Computed values

## Sc3Ir2In3(10-10) surface [P-62m, hexagonal], d_slab = 12.8 Å
BEEF-vdW results
remark: doubtful
density of states within about 0.2 eV of the Fermi level: 0.684 states/eV per atom